Computed values

Formula; Symmetry; Method; Remark; Energy of mixing from SrCaAg6 and SrCaMg6 in the Pmm2 structure [meV/atom]
SrCaMg2Ag4; Pmm2, orthorhombic; hybrid DFT (HSE06); doubtful: it includes the strain energy of another functional's geometry; -97.21